We ran HSE06 on the Fe_Ga–V_N complex in GaN (net spin 5 μB at charge +3 and 4 μB at charge +2, in a metastable form at charge +3) (remark: one charge would lose its carrier to a band; such barriers missed their lab check, and real ones can be far lower) and found that its classical h⁺ capture barrier (CCD curve crossing, q_initial = +2) is 0.16 eV and its non-radiative hole-capture barrier by Marcus theory, starting from charge state +2 is 0.16 eV.